Simulation summary

Compound & Case & Theory & Remark & C-13 isotropic hyperfine constant (A_iso) on the maximum-spin atom, charge state 0 [MHz] \\
\hline
Al_Si defect near the polar-face SiO₂/4H-SiC interface & 1.4 Å into the 4H-SiC from interface 2, the C face, (000-1), of 4H-SiC against SiO2, at a site bonded to 4 C & HSE06 hybrid DFT & one site in one model; this method missed its lab check & 36.5 \\